1. Zr2Nb3C2N3 (Cm), +3% uniaxial strain along [100]: PBEsol longest C bond length in the first coordination shell 2.287 Å, ⟨ε⊥⟩ -0.823 %
2. Zr4PtZn (C2/m): SCAN (remark: doubtful: it includes the strain energy of another functional's geometry) formation energy -0.56 eV atom⁻¹